DFT results

Compound; Space group; Case; Method; Result
Mn2FeCo4Ni5; Pmm2; +1.5% biaxial strain in the (001) plane; MACE-MPA-0 (machine-learned potential); "energy relative to the unstrained structure 3.336 meV atom⁻¹; mean in-plane stress σ∥ (positive = tensile) 3.008 GPa"
rhombohedral Sr₃BiO₆; R-3, no. 148; uniaxial strain ∥ [0001]: +1%; DFT (LDA); "energy relative to the unstrained structure 0.338 meV atom⁻¹; tension-positive uniaxial stress 0.830 GPa"
orthorhombic Li₃NbS₂Se₂; Cmm2, no. 35; biaxial ε∥ = +0.8%, (100) plane; DFT-r2SCAN; "energy relative to the unstrained structure 0.191 meV atom⁻¹; mean in-plane stress σ∥ (positive = tensile) 0.187 GPa"
monoclinic NiCu₆; C2/m, no. 12; uniaxial strain ∥ [010]: +0.75%; SevenNet-l3i5 (machine-learned potential); "energy relative to the unstrained structure 0.231 meV atom⁻¹; tension-positive uniaxial stress 0.846 GPa"
orthorhombic Pt₅Ag₃; Amm2, no. 38; biaxial ε∥ = -1%, (001) plane; EAM (force field); "energy relative to the unstrained structure 2.604 meV atom⁻¹; mean in-plane stress σ∥ (positive = tensile) -2.665 GPa"
cubic K₂TaBr₆; Fm-3m, no. 225; biaxial ε∥ = -1.5%, (001) plane; PET-MAD-S 1.6 (machine-learned potential); "energy relative to the unstrained structure 1.024 meV atom⁻¹; mean in-plane stress σ∥ (positive = tensile) -0.367 GPa"
tetragonal Al₂Te₃; I4₁md, no. 109; ε = +3.6% along [110], all other strain components zero; DFT-r2SCAN; "energy relative to the unstrained structure 5.320 meV atom⁻¹; tension-positive uniaxial stress 1.324 GPa"
O3-NaCoO2; R-3m; -0.5% uniaxial strain along [1-100]; PET-OMat-S (machine-learned potential); "energy relative to the unstrained structure 0.200 meV atom⁻¹; tension-positive uniaxial stress -1.342 GPa"
CdTe; P42/mnm; +3.38% shear strain between [001] and [110]; PET-OMat-S (machine-learned potential); "energy relative to the unstrained structure 1.237 meV atom⁻¹; shear component of the stress tensor 0.312 GPa"
GaSbO4; C2/m; +2.25% shear strain between [010] and [001]; PET-OMat-S (machine-learned potential); "energy relative to the unstrained structure 0.910 meV atom⁻¹; shear component of the stress tensor 0.993 GPa"
monoclinic Ba₄Ca₂SnGeTe₈; C2/m, no. 12; strained +4.5% in shear between [001] and [010]; DFT-PBEsol; "energy relative to the unstrained structure 9.401 meV atom⁻¹; shear component of the stress tensor 1.881 GPa"
Pd8Ni3Pt; P1; +1.6% uniaxial strain along [100]; PET-OMat-S (machine-learned potential); "energy relative to the unstrained structure 0.583 meV atom⁻¹; tension-positive uniaxial stress 0.622 GPa"